Computed values

MEAM (force field) gives D1a Ni₄W (under uniaxial strain of +2.4% in the [110] direction) an energy relative to the unstrained structure of 3.297 meV atom⁻¹ and a σ_uniaxial (tensile > 0) of 3.328 GPa.
PBEsol gives Al2CO (space group R-3m) a theoretical band gap of 0.61 eV.